DFT results

YSc₄InN₆ (Pm) | PET-MAD-S 1.6 (machine-learned potential) | shear modulus (Hill average) 132.4 GPa | Young's modulus (Hill average) 318.1 GPa | highest zone-centre vibration of the computed cell 646.6 cm⁻¹ | energy of mixing from Sc5InN6 and Y5InN6 in the P2/m structure 28.69 meV/atom | Poisson's ratio (Hill average) 0.201 | longitudinal speed of sound in a polycrystal 8.136 km/s
Ba₃Hf₂PbO₉ (P3̄m1) | DFT (PBEsol) | shear modulus (Hill average) 88.24 GPa | Young's modulus (Hill average) 221.9 GPa | elastic constant C11 267.3 GPa | elastic constant C12 91.62 GPa | elastic constant C13 98.99 GPa